Calculations on CaMgZn [P4/nmm, tetragonal] with r2SCAN yield a quadrupole coupling size (Mg) of 0.665 MHz, a highest NQR line (Mg) of 0.199 MHz, a field gradient Vzz (Zn) of -0.49 ×10²¹ V/m², a field gradient's asymmetry (Zn) of 0.00, a quadrupole coupling size (Zn) of 1.46 MHz and a highest NQR line (Zn) of 0.438 MHz. With r2SCAN+rVV10, we obtain for Cs2Cu2ThSe4 [C2/m, monoclinic] a quadrupole coupling size (Cu) of 7.46 MHz, a highest NQR line (Cu) of 4.22 MHz, a field gradient Vzz (Th) of 11.2 ×10²¹ V/m², a field gradient's asymmetry (Th) of 0.52, a quadrupole coupling size (Th) of 846 MHz and a highest NQR line (Th) of 242 MHz. Calculations on TcHBrCl6 [P1] with r2SCAN+rVV10 yield a quadrupole coupling size (H) of 0.073 MHz, a highest NQR line (H) of 0.057 MHz, a field gradient Vzz (Br) of 128 ×10²¹ V/m², a field gradient's asymmetry (Br) of 0.01, a quadrupole coupling size (Br) of 953 MHz and a highest NQR line (Br) of 476 MHz. Calculations on CsScP2Se3S4 [C2] with r2SCAN+rVV10 yield a quadrupole coupling size (Sc) of 4.18 MHz, a highest NQR line (Sc) of 0.844 MHz, a field gradient Vzz (P) of 2.54 ×10²¹ V/m² and a field gradient's asymmetry (P) of 0.27.